Simulation summary

Task: estimate the hybrid DFT (HSE06) result for Sc2MoAl5 in I4mm.
Answer: electronic DOS in a window of about ±0.2 eV centered on the Fermi energy 0.341 states/eV per atom

Task: estimate the DFT (PBEsol) result for orthorhombic Mg2GaPN4 in Pmn21 (biaxially strained by +1.6% in the (001) plane).
Answer: volume 11.3 Å3/atom

Task: estimate the DFT (PBEsol) result for monoclinic Y6Sb3AsSe2 in C2.
Answer: enthalpy of formation -1.51 eV atom⁻¹

Q: What does MACE-MPA-0 (machine-learned potential) give for MgWCl6 in R-3 (remark: without LO-TO splitting)?
A: The top zone-centre optical mode is 339 cm-1.

Task: estimate the DFT (LDA) result for trigonal K2AgIrCl6 in P-3m1.
Answer: volume 24.9 Å3/atom

Task: estimate the hybrid DFT (HSE06) result for tetragonal TaNi6Sn in P4/mmm (remark: without LO-TO splitting).
Answer: top zone-centre optical mode 261 cm-1

Task: estimate the hybrid DFT (HSE06) result for Mg3CdTeS3 in R3m.
Answer: calculated band gap E_g 2.50 eV

Task: estimate the hybrid DFT (HSE06) result for NaLi3O2 in P-4m2.
Answer: calculated minimum vertical band gap 5.543 eV